Formula & System & Method & Remark & Stable defect charge at E$_F$ − E$_V$ = 0, with E$_V$ that of Si [e] & Defect charge state with the Fermi level at the Si conduction band edge [e] \\
\hline
F-decorated O vacancy close to the interface of HfO$_2$ on Si(001) & 1.1 Å inside the amorphous HfO$_2$ layer from interface 1, the top (001) Si face & TASK & one site in one model; shallow levels aren't counted; includes a wider rearrangement of the stack & 1 & -1 \\
As on Si's site near the interface of SiO2 on Si(001) (model 3) & interface 2, depth 1.6 Å into a-SiO$_2$, 4 oxygen neighbors & HSE06 hybrid DFT & one site in one model; shallow levels aren't counted & 1 & -1 \\